Calculated properties

HSE06 run on La₂Be₂O₅ (C2/c), P(O) (site 3 of 4), on 1 of 20 sublattice sites finished: theoretical widest gap near the Fermi level = 2.179 eV, theoretical gap between filled and empty levels = 1.733 eV, net spin moment of the cell = 1 μB, largest spin moment on one atom = 0.356 μB
PBEsol run on LaBaNO(112̄0) surface (R3m), thickness t = 5.7 Å finished: surface energy = 1.11 J/m2